Computed values

[r2SCAN] ScNiB4 in Pbam, (100) surface, ending in B over ScNiB2: isotropic surface stress f (tensile positive) = 0.5 N/m
[r2SCAN+rVV10 with HSE06 band edges] Ag2HgI4 in P-42m, Ag vacancy: charge-state transition level (0/−1) referenced to the VBM = 0.19 eV, charge-state transition level (0/−1) under the CBM = 1.84 eV
[HSE06] Ba5Sb4 in Cmce, C substitutional on Sb (CSb), site 8f at 0 0.11 0.61: charge-state transition level (0/−1) referenced to the VBM = 0.52 eV, charge-state transition level (0/−1) under the CBM = 0.21 eV
[r2SCAN+rVV10] La2Ba9S12(110) slab in C2/m, terminated by S over Ba, S, Ba, S and Ba: surface energy σ = 0.70 J/m^2